When interstitial Li at the coherent twin boundary on (111) in GaSb (F-43m) (a rotation twin, charge +1) is calculated with r2SCAN meta-GGA, the Q_Bader(Li), lowest-energy fault site is 0.88 e, the nearest-neighbour distance of Li at the lowest-energy site in the fault is 2.744 Å, the Bader charge of Li far from the fault is 0.88 e and the shortest bond length of Li in the bulk-like region away from the fault is 2.745 Å.